DFT results

Calculations on a Mg-for-Y substitution in monoclinic YHOS [P2$_1$/m, no. 11] (substitution level 1/8) with HSE06 (remark: doubtful: it includes the strain energy of another functional's geometry) yield a ΔE$_{sub}$ of 5.0 eV.

With PBEsol, we obtain for a Mn-for-Cu substitution in trigonal Ag$_5$Cu [P$\bar{3}$m1, no. 164] (substitution level 1/4) (remark: doubtful) a ΔE$_{sub}$ of 0.5 eV.

Calculations on a Ta-for-Sn substitution in Ruddlesden–Popper Ba$_3$Sn$_2$O$_7$ (substitution level 1/4) with r2SCAN+rVV10 (remark: doubtful: it includes the strain energy of another functional's geometry) yield a ΔE$_{sub}$ of -3.0 eV.

With PBEsol, we obtain for a Ru-for-Ge substitution in rutile GeO$_2$ [P4$_2$/mnm, no. 136] (substitution level 1/16) a ΔE$_{sub}$ of 2.5 eV.

With HSE06, we obtain for a Si-for-P substitution in orthorhombic Al$_4$PAsSb$_2$ [Amm2, no. 38] (substitution level 1/4) (remark: doubtful: it includes the strain energy of another functional's geometry) a ΔE$_{sub}$ of 2.3 eV.

With LDA, we obtain for a Ge-for-P substitution (next to 4 Ga) in orthorhombic InGa$_3$P$_4$ [Amm2, no. 38] (substitution level 1/16) (remark: doubtful: it includes the strain energy of another functional's geometry) a ΔE$_{sub}$ of 1.2 eV.

Calculations on a Cs-for-Rb substitution in rhombohedral RbHS [R3m, no. 160] (substitution level 1/12) with r2SCAN yield a ΔE$_{sub}$ of 0.0 eV.

Calculations on Sb substituting for As in Ni5As [C2/m] (1 in 6) with PET-OMat-S (machine-learned potential) yield a ΔE$_{sub}$ of 0.6 eV.

With MS-PBEl, we obtain for a Ru-for-Rh substitution in rhombohedral Mg$_2$RhAl$_3$ [R$\bar{3}$m, no. 166] (substitution level 1/4) (remark: doubtful: it includes the strain energy of another functional's geometry) a ΔE$_{sub}$ of 0.7 eV.

Calculations on Sb substituting for Se (next to 3 Sn) in SnPtS3Se [Cm] (1 in 6) with r2SCAN+D3(BJ)-ATM+SOC (remark: doubtful: it includes the strain energy of another functional's geometry) yield a ΔE$_{sub}$ of 2.0 eV.

Calculations on Cs substituting for Ba in Ba3Cr2S6 [R-3c] (1 in 12) with r2SCAN (remark: not the ground state) yield a ΔE$_{sub}$ of 3.2 eV.

With r2SCAN+rVV10, we obtain for an Y-for-Ba substitution in rhombohedral NaBa$_3$RuO$_6$ [R$\bar{3}$c, no. 167] (substitution level 1/12) (remark: not the ground state) a ΔE$_{sub}$ of -1.2 eV.